Calculated properties

Within r2SCAN meta-GGA, an O atom (bonded to 2 In and 1 Ga; 3.80 Å from the defect) at an O vacancy holding one H (charge -1; as H on metal; the missing O was bonded to 1 In, 2 Ga and 1 Zn; nearest metals Ga at 1.8 Å, In at 2.0 Å, In at 2.2 Å, Zn at 2.5 Å and In at 3.2 Å) in amorphous phase of In-Ga-Zn-O with 1:2:1 cation stoichiometry (remark: such values missed their lab check; a learned potential made the glass; the structure isn't a minimum in HSE06; metals trap two of the electrons, and in HSE06 such forms are almost never as stable as charge +1) is found to have a C_Q(¹⁷O) of 4.22 MHz and a ηQ of 0.85.
A surface N atom (bonded to 2 H and Si, and to Zr of the adsorbate; 0.2 Å above the adsorbate-free surface's top heavy atom) beside the adsorbed product of the step N-H* + Zr(NMe2)4 → N-Zr(NMe2)3* + HNMe2 on (0001) face of beta-Si3N4 bearing 6.0 NH2 and 6.0 NH species per square nanometre (coverage = 0.67/nm2) was studied in r²SCAN on r²SCAN+rVV10 geometries (remark: the product may have lower forms), where its atoms-in-molecules (AIM) charge on N in the ground state equals -1.62 e and its net Bader charge of the core-ionized nitrogen atom, core-hole charge included equals -1.44 e.
substitutional Al on the Si sublattice at the (211) twin boundary in C11b WSi2 (one solute per 0.85 nm² of boundary area) was studied in DFT (PBEsol) (remark: not checked against measurements), where its Rice-Wang strengthening energy per solute atom (positive = strengthening, negative = embrittling), solute left at its as-cleaved site equals 0.66 eV.
the gas-phase reaction NbCl5(py) → NbCl5 + pyridine (py: pyridine) was studied in ωB97M-V//PBE0-D3(BJ) (remark: not checked against measurements), where its reaction enthalpy for bond cleavage at 298 K equals 111.1 kJ mol⁻¹, its ΔG_rxn at 298 K and 1 bar equals 60 kJ mol⁻¹, its ΔG_rxn at 500 K and 1 bar equals 24 kJ mol⁻¹ and its ΔG_rxn at 700 K and 1 bar equals -11 kJ mol⁻¹.
Within r²SCAN+rVV10, Y-substituted, oxygen-deficient TiO2 (α-PbO2 type, 2 Ti replaced and 1 O removed per 16 f.u.) (space group P1, fully optimized lattice, most stable atomic arrangement found) (remark: not checked against measurements; the α-PbO2-type cell is partly reconstructed; the α-PbO2-type cell's phonons weren't tested) is found to have a mean bond distance around Ti of 1.924 Å, an effective coordination number (ECoN) of Ti of 5.2, a mean bond distance around Y of 2.315 Å and an effective coordination number (ECoN) of Y of 6.6.
an unsaturated bond on a Si atom bonded to three other Si atoms, close to the interface of HfSiO4 on Si(001) (0.6 Å from the bottom HfSiO4/Si(001) interface (interface 2), on the Si side) was studied in TASK (remark: one site in one model; the same calculation in HSE06 failed its lab check), where its ε(0/-1) − E_VBM, Si equals 0.57 eV.
Within ωB97X-D3(BJ), the gas-phase abstraction Ni(tmeda)Cl2 + CH3 → Ni(CH3N(CH2)CH2CH2N(CH3)CH3)Cl2 + CH4 (tmeda: tetramethylethylenediamine) (remark: spin-contaminated) is found to have a doublet TS entropy relative to isolated reactants (T = 298 K, p = 1 bar) of -163.0 J/(mol K) and a ZPE contribution to ΔH‡ relative to the separated reactants on the doublet surface of 5.1 kJ mol⁻¹.
Within harmonic transition-state theory on optB88-vdW//rev-vdW-DF2, the reaction Rh(acac)(cod)* + O* → Rh(acac)* + cyclo[CH(O)CH2CH2CHCHCH2CH2CH]* on Rh(211) (acac: acetylacetonate, cod: 1,5-cyclooctadiene) (remark: the same calculation in rev-vdW-DF2 missed its lab check on barriers; the saddle is only one stage's, and another may be higher; a much lower path may exist; DFT didn't follow the whole path) is found to have a log10 of the forward rate coefficient in s⁻¹ per surface site at 200 °C, for unit coverages of the reactants of -17.3, a log10 of the forward rate coefficient in s⁻¹ per surface site at 300 °C, for unit coverages of the reactants of -12.1, a log10 of the forward rate coefficient in s⁻¹ per surface site at 400 °C, for unit coverages of the reactants of -8.5 and a log10 of the reverse rate constant in s⁻¹ at 300 °C, per site at unit coverages of -14.6.
Within r²SCAN on r²SCAN+rVV10 geometries, the reaction Ti-O + H2O → Ti-OH + H-O of one molecule with one Ti-O bond in amorphous SrTiO3 (mean over 3 typical bonds) (remark: the same calculation in r2SCAN+rVV10 missed its lab check on reaction energies; a learned potential made the glass; the search is unsure in glasses with a metal; at some sites the attacked bond doesn't fully break) is found to have a ΔEr with respect to the isolated gas molecule and the empty glass host (exothermic if < 0) of 0.00 eV.
Within r²SCAN+rVV10, a surface O atom (bonded to H and Si, and to B of the adsorbate; 3.3 Å below the adsorbate-free surface's top heavy atom) beside intact adsorbed BCl3 on trimethylsilylated α-cristobalite SiO2(101) (2.4 OSiMe3/nm², 2.4 OH/nm²) (coverage = 0.61/nm2) (remark: one of several forms of this termination; at best metastable, as a reacted form is lower) is found to have a r(O-H) of 0.97 Å, a r(O-Si) of 1.72 Å and a length of the O-B bond to the adsorbed species of 1.61 Å.
Within transition-state theory on optB88-vdW//r²SCAN+rVV10, the reaction HfCp(OMe)3 → Hf(C5H5)(OMe)2* + OMe* (HfCp(OMe)3 = (cyclopentadienyl)trimethoxohafnium) on bare Mo(110) (1.12 nm² cell, gas at 10 Pa) (remark: r2SCAN+rVV10 missed its lab check on sticking probabilities; with estimated vibrations) is found to have a log10 of the rate constant from the adsorbed state in s⁻¹ at 250 °C of 8.6.
Within dielectric-dependent range-separated hybrid r²SCAN, Cu adsorbed on free-standing single-layer h-BN (remark: such values missed their lab check) is found to have a (+1/0) charge transition level above the VBM of 2.61 eV, a charge-state transition energy E(+1/0) on the absolute vacuum scale of -5.24 eV, a (0/-1) charge transition level above the VBM of 6.05 eV and a charge-state transition energy E(0/-1) on the absolute vacuum scale of -1.79 eV.
Within HSE06 (relaxed in HSE06), interstitial H in amorphous In-Ga oxide (In:Ga = 1:2) (remark: a learned potential made the glass; not checked against measurements; the RPA puts such levels lower in energy) is found to have a SD over sites of the (+1/-1) CTL (hydridic H only at q = -1) of 0.20 eV.
Within scalar-relativistic r²SCAN, an isolated pair of neutral N and S atoms (lowest electronic state found) is found to have an energy of the next electron configuration found above the lowest at 0.15 Å separation of 0.62 eV, an energy of the next electron configuration found above the lowest at 0.6 Å separation of 0.36 eV and an energy of the next electron configuration found above the lowest at 0.7 Å separation of 0.86 eV.
A Ga atom (bonded to 4 O at 1.83 to 1.88 Å) in amorphous In-Ga-Zn oxide (In:Ga:Zn = 1:3:2) (defect-free, quenched sample 3) was studied in HSE06 on r²SCAN geometries (remark: such values missed their lab check; a learned potential made the glass), where its ⁷¹Ga QCC (C_Q) equals 20.9 MHz.
Within r2SCAN meta-GGA, an O atom (bonded to 4 Ga; 3.69 Å from the defect) at an O vacancy (charge +2; the missing O was bonded to 3 Ga; nearest metals Ga at 2.0 Å, Ga at 2.2 Å, Ga at 2.4 Å, Zn at 3.1 Å and Ga at 3.1 Å) in amorphous gallium zinc oxide with an atomic Ga:Zn ratio of 2:1 (remark: not checked against measurements; a learned potential made the glass; without the cell's charged background, about 0.2 eV higher per unit of positive charge; with the core hole its sign may differ) is found to have a ΔEB(O 1s, initial state) with respect to the pristine-film O average of 1.07 eV and an O 1s BE shift (initial state only, same atom, defective minus pristine) of 0.58 eV.
B2 MgAu (Pm-3m) (monocrystalline with (111) top facet, current flow along [10-1], zero surface specularity) was studied in r²SCAN + a Boltzmann size-effect model (remark: not checked against measurements; its bulk resistivity comes from a calculation that missed its lab check), where its resistivity of a 5 nm wide square wire at 295 K equals 26.0 μΩ-cm, its resistivity of a 10 nm wide square wire at 295 K equals 15.5 μΩ-cm and its resistivity of a 20 nm wide square wire at 295 K equals 10.4 μΩ-cm.
A surface Al atom (bonded to 6 Ni and 2 Al, and to O of the adsorbate; 0.2 Å above the adsorbate-free surface's top heavy atom) beside intact adsorbed EtOH on bare NiAl(110) (coverage 1.08 per nm²) was studied in r²SCAN ΔSCF on r²SCAN+rVV10 geometries (remark: its lab check passed, but had no case like this), where its Al 2p3/2 binding energy shift relative to the substrate peak equals 0.44 eV, its initial-state part of BE(Al 2p3/2) − BE(substrate Al 2p3/2) equals 0.53 eV and its Al 2p3/2 core-level shift from the substrate line (final-state part only) equals -0.09 eV.
a single gas-phase pair of neutral Ga and Bi atoms (most stable electronic state found) was studied in scalar-relativistic r²SCAN, where its energy of the HOMO with the atoms 0.8 Å apart equals -2.54 eV, its energy of the HOMO with the atoms 0.9 Å apart equals -5.61 eV, its energy of the HOMO with the atoms 1 Å apart equals -7.24 eV, its energy of the HOMO with the atoms 1.1 Å apart equals -7.22 eV, its energy of the HOMO with the atoms 1.2 Å apart equals -6.87 eV and its energy of the HOMO with the atoms 1.3 Å apart equals -6.60 eV.
Within HSE06 hybrid DFT, hydrogen at an interstitial site neighboring carbon on the silicon site in 4H-SiC (P6_3mc) (lowest formation energy configuration for each q) (remark: not checked against measurements) is found to have a formation energy relative to the unstrained crystal at -1.5% hydrostatic volume strain, defect charge 0 of -65 meV, a formation energy relative to the unstrained crystal at +1.5% hydrostatic volume strain, defect charge 0 of 60 meV, a formation energy at -2% (001) biaxial strain relative to the unstrained crystal, q = 0 of -41 meV, a formation energy at +2% (001) biaxial strain relative to the unstrained crystal, q = 0 of -20 meV, a formation energy at -1% strain under [100] uniaxial stress relative to the unstrained crystal, charge state 0, energetically most favourable orientation of -121 meV and a formation energy at +1% strain under [100] uniaxial stress relative to the unstrained crystal, charge state 0, energetically most favourable orientation of -61 meV.
an isolated pair of neutral C and Cu atoms (lowest electronic state found) was studied in scalar-relativistic r²SCAN, where its energy of the HOMO with the atoms 1.5 Å apart equals -5.25 eV.
cyclo[CCCHCHCH] adsorbed on Ni/Si-terminated NiSi(111) precovered with 13.0 Si per nm² (1.16 nm² cell) was studied in rev-vdW-DF2, where its q_ads (Bader) equals -1.97 e, its adsorption-induced work function change equals -0.25 eV and its maximum harmonic vibrational wavenumber of the adsorbate equals 3127 cm⁻¹.
An indium-on-zirconium substitution in monoclinic ZrO2 (-1 charge state, excluding phonon scattering by free carriers, isotropic average) was studied in HSE06 (partly with r²SCAN force constants) + T-matrix and Boltzmann transport (remark: the same calculation in r2SCAN missed its lab check on dopants that give free carriers; the defect's scattering is probably a little low; the host's anharmonic force constants fit less well than usual), where its lattice thermal conductivity at 300 K for a defect concentration of 1 × 10¹⁷ cm⁻³ equals 11.1 W/m-K, its lattice thermal conductivity κL (300 K, 1e18 defects/cm³) equals 11.1 W/m-K, its lattice thermal conductivity κl (300 K, 1e19 defects/cm³) equals 11.0 W/m-K, its lattice heat conductivity for 1 × 10²⁰ defects per cubic centimetre at 300 K equals 10.4 W/m-K and its κph (T = 300 K, n_def = 1 × 10²¹ cm⁻³) equals 7.47 W/m-K.
The recoil ejection of Cl from the surface of (110) surface of tungsten, initially bare, with 4.7 chlorine atoms added per square nanometer (topmost Cl, bonded to 3 W atoms of the slab, initial velocity along the outward normal, 0.85 nm² supercell, T = 0 K) was studied in r2SCAN meta-GGA, where its mean length of its Cl-W bonds to the surface (before the kick) equals 2.55 Å, its Bader partial charge on the recoil chlorine atom before it is kicked equals -0.59 e and its mean Bader charge on the bonded W neighbors before the kick equals 0.17 e.
Within RPBE//r²SCAN+rVV10, the removal of one surface atom as Cu(g) on initially bare Cu(111), after adsorbing 13.7 I per nm² (0.66 nm² cell) (remark: not checked against measurements; a rebuilt layer, which a real surface needn't reach; an upper bound; r2SCAN+rVV10's magnetism here may be an artefact) is found to have a ΔE_removal at the most favorable site found, with any ligands drawn from the surface of 3.59 eV.
Within DFT (PBEsol), the band of the Si-N stretch of N bonded to two C and Si (mixed with the motion of the slab's own bonds; symmetric N-C stretch of CH3 bonded to N; one mode per cell) at the reacting site after the step SiMe3(NMe2) → SiMe3* + NMe2* on pristine Si(100) in the p(2×2) asymmetric-dimer structure (computational cell 1.2 nm² in area) (remark: the product may have lower forms) is found to have an avg. bond length (stretching bonds) of 1.739 Å.
An In atom (neighbours O at 2.07, 2.14, 2.18 and 2.25 Å; H at 1.83 Å; nearest metal Zn at 2.98 Å; 1.83 Å from the defect) at an O vacancy holding two H (charge +1; as two H on metals; the missing O was bonded to 2 In and 1 Zn; nearest metals Zn at 1.8 Å, In at 2.1 Å, In at 2.2 Å, In at 3.2 Å and In at 3.4 Å) in amorphous indium zinc oxide with an atomic In:Zn ratio of 1:1 was studied in r2SCAN meta-GGA (remark: a learned potential made the glass; the structure isn't a minimum in HSE06; this form is never the stable one in HSE06), where its spin-up minus spin-down s-electron count in the atomic PAW sphere equals 0.001 electrons, its p-orbital spin population in the atom's PAW sphere equals 0.003 electrons and its d-projected spin population within the atomic PAW sphere equals 0.003 electrons.
A surface Ru atom (bonded to 9 Ru, and to O and C of the adsorbate; 1.2 Å below the adsorbate-free surface's top heavy atom; one of 2 alike) beside reacted Cr(CO)6 (split into C5CrO5 (on Ru) and CO (on Ru)) on (0001) face of ruthenium with 25% of its hcp hollows filled by oxygen in a 2×2 superstructure (coverage = 0.99/nm2) was studied in r²SCAN+rVV10 (remark: other products may be lower), where its smallest bonded Ru–Ru distance equals 2.55 Å, its longest Ru–Ru bond length equals 2.74 Å, its length of the Ru-O bond to the adsorbed species equals 2.12 Å and its length of the Ru-C bond to the adsorbed species equals 2.28 Å.
Within DFT (PBEsol), GaN constrained to the flat-layered hexagonal structure and containing 6.25% Ca on a cation basis plus compensating V_N on 2.08% of the N sublattice (zero pressure, one Ga45Ca3N47 SQS) (remark: not checked against measurements) is found to have a unit-cell parameter a of 3.364 Å and a c of 4.640 Å.
Within PBEsol on r²SCAN geometries, slip by 1/2[1-10] on (110) in MgO (Fm-3m) (under 3% compressive strain along the plane's normal, counting the work against that constant stress) (remark: not checked against measurements) is found to have an unstable stacking energy, atoms relaxed only perpendicular to the fault plane of 1437 mJ/m².
Within PBE0-D3(BJ), gaseous Ti(NMe2)2(OiPr)2 is found to have a dipole moment of the molecule, μ of 0.43 D, an E_HOMO of -5.83 eV, a calculated ΔE_HOMO-LUMO of 5.31 eV, an E_ZPE of 943.9 kJ mol⁻¹, an entropy at 298 K and standard pressure of 657 J/(mol K) and a strongest infrared absorption peak, harmonic wavenumber of 2966 cm⁻¹.
Within r2SCAN meta-GGA, a Ga atom (neighbours O at 1.79, 1.84 and 1.86 Å; H at 1.65 Å; nearest metal Zn at 2.98 Å; 1.65 Å from the defect) at an O vacancy holding one H (charge +1; as H on metal; the missing O was bonded to 2 Ga and 1 Zn; nearest metals Ga at 1.8 Å, Zn at 1.9 Å, Zn at 2.5 Å, Ga at 3.2 Å and Zn at 3.6 Å) in amorphous gallium zinc oxide with an atomic Ga:Zn ratio of 1:2 (remark: not checked against measurements; a learned potential made the glass; includes a lasting rearrangement of the glass; without the cell's charged background, about 0.2 eV higher per unit of positive charge; with the core hole its sign may differ) is found to have a ΔEB(Ga 1s, initial state) with respect to the pristine-film Ga average of 0.13 eV and a Ga 1s BE shift (initial state only, same atom, defective minus pristine) of 0.37 eV.